First-principles data

crystal & symmetry & system & functional & on-site force constant of H (softest direction) [eV/Å²] & on-site force constant of H (intermediate direction) [eV/Å²] & on-site force constant of H (stiffest direction) [eV/Å²] \\
\hline
zinc-blende AlP & F-43m & H_{P}, net charge +2, off-centre H in the optimised geometry & r2SCAN & 1.8 & 2.1 & 2.6 \\